Simulation summary

r2SCANh gives WHf3N6 (#206) a calculated smallest valence-to-conduction band separation at the same k-point of 1.95 eV, a calculated Eg^SOC of 1.86 eV, a volumetric mass density of 10.98 g/cm3 and a ΔE vs. competing phases of 48 meV per atom.

r²SCAN predicts that CdPt2Ir2Th5 (#10) has a formation enthalpy of -1.0 eV atom⁻¹.